First-principles data

compound	theory	remark	thermodynamic threshold energy at 0 K [eV]
gas-phase dissociative ionization e⁻ + MoOCl(NMe2) → MoOCl + NMe2⁺ + 2 e⁻	CCSD(T)//ωB97X-D3(BJ)	not checked against measurements; some of this molecule's thresholds have a large triples correction; a ground state's spin is unsure; the ion is taken intact, though it has a lower isomer	12.34
gas-phase dissociative electron attachment e⁻ + PO(OMe) → P(OMe) + O⁻	ωB97M-V//ωB97X-D3(BJ)	not checked against measurements	5.77
dissociative ionization of gas-phase Mo(O)HCl by electron impact to give Mo(O)H⁺ + Cl + 2e⁻	B2GP-PLYP-D3(BJ)//ωB97X-D3(BJ)	not checked against measurements	12.51
gas-phase reaction e + Ge(OH)₄ → OH⁺ + Ge(OH)₃ + 2e	CCSD(T)//ωB97X-D3(BJ)	not checked against measurements	17.53